DFT results

NbAgCl6, two-dimensional (2D) nanosheet, fixed NaNbCl6 cell; HSE06@PBE; ionization energy: 7.88 eV
CrMnB4 (Pmmm), on the lattice of NbMnB4; DFT (PBEsol); density of states within about 0.4 eV of the Fermi level: 0.526 states/eV per atom; spin polarisation near the Fermi level: 14.96 %; largest spin moment on one atom: 2.243 μB